Simulation summary

[r2SCAN meta-GGA] Pt₂Cu₃Ga₈ (#65): Bader volume averaged over Pt sites = 23.0 Å^3, Bader volume averaged over Cu sites = 13.7 Å^3, Bader volume averaged over Ga sites = 14.9 Å^3
[r2SCAN meta-GGA] Co₂Rh (#8): elastic modulus c11 = 370 GPa, elastic modulus c12 = 155 GPa, elastic modulus c13 = 168 GPa, elastic modulus c22 = 332 GPa, elastic modulus c23 = 179 GPa, elastic modulus c33 = 345 GPa